r²SCAN+rVV10 run on Cs3CaGe2Cl9 (P-3m1) finished: principal EFG component Vzz at the Ca site = -0.029 ×10²¹ V/m², quadrupole asymmetry parameter for calcium = 0.00, Ca quadrupolar coupling constant CQ (absolute value) = 0.028 MHz, highest pure quadrupole resonance frequency of calcium = 0.006 MHz, principal EFG component Vzz at the Ge site = 0.111 ×10²¹ V/m², quadrupole asymmetry parameter for germanium = 0.00